Calculated properties

[GGA-PBEsol] NaGaSiO4 (I-4): Voigt–Reuss–Hill shear modulus = 26.85 GPa, aggregate Young's modulus Y (VRH) = 68.82 GPa, elastic stiffness constant C11 = 95.21 GPa, elastic stiffness constant C12 = 31.55 GPa, elastic stiffness constant C13 = 42.11 GPa
[PET-OMAD-S (machine-learned potential)] LuO2Rb (P63/mmc): Voigt–Reuss–Hill shear modulus = 53.30 GPa, aggregate Young's modulus Y (VRH) = 135.7 GPa, elastic stiffness constant C11 = 170.8 GPa, elastic stiffness constant C12 = 70.00 GPa, elastic stiffness constant C13 = 63.72 GPa, elastic stiffness constant C33 = 159.4 GPa